First-principles data

PBEsol + non-self-consistent spin-orbit coupling on rescaled r2SCAN geometries gives tetragonal Al3Hf [I4/mmm] (D0_22 structure) (remark: not checked against measurements) a bulk ballistic conductance per area at 300 K (along [110]) of 0.456 ×10¹⁵ S/m². RPBE on rescaled r2SCAN geometries predicts that trigonal Pt2Al3 [P-3m1] (remark: not checked against measurements) has a bulk ballistic conductance per area at 300 K (along [2-1-10]) of 0.474 ×10¹⁵ S/m². PBEsol on rescaled r2SCAN geometries predicts that trigonal Ta2N [P-3m1] (remark: not checked against measurements) has a bulk ballistic conductance per area at 300 K (along [1-100]) of 0.697 ×10¹⁵ S/m².